DFT results

[r2SCAN] monoclinic CoNiIr (C2/m, monoclinic): field gradient Vzz (Ir) = -7.18 ×10²¹ V/m², field gradient's asymmetry (Ir) = 0.51, quadrupole coupling size (Ir) = 142 MHz, highest NQR line (Ir) = 73.9 MHz